{"compound": "BaAg(SO4)2", "space_group": "No. 2", "method": "r²SCAN", "Ag 4d orbital occupancy per atom": 9.4, "silver 4d band centre (filled states only, valence band top at zero) [eV]": -2.36, "Ba 5p orbital occupancy per atom": 6.0, "barium 5p band centre (filled states only, valence band top at zero) [eV]": -10.66, "S 3p orbital occupancy per atom": 1.2, "sulfur 3p band centre (filled states only, valence band top at zero) [eV]": -6.37}
{"compound": "Ba3InTe2O9", "space_group": "No. 164", "method": "r²SCAN", "11 component of the elastic stiffness tensor in Voigt notation [GPa]": 226, "12 component of the elastic stiffness tensor in Voigt notation [GPa]": 87.3, "13 component of the elastic stiffness tensor in Voigt notation [GPa]": 89.5, "33 component of the elastic stiffness tensor in Voigt notation [GPa]": 227, "44 component of the elastic stiffness tensor in Voigt notation [GPa]": 71.2, "14 component of the elastic stiffness tensor in Voigt notation [GPa]": -2.0}
{"compound": "SrMnIrAs2", "space_group": "No. 119", "method": "r²SCAN", "distance between the nearest iridium and arsenic atoms [Å]": 2.49, "distance between the nearest manganese and arsenic atoms [Å]": 2.49, "distance between the nearest strontium and arsenic atoms [Å]": 3.28}
{"compound": "TbRuB2", "space_group": "No. 62", "method": "r²SCAN", "average interband ε₂ between 800 and 2500 nm": 23}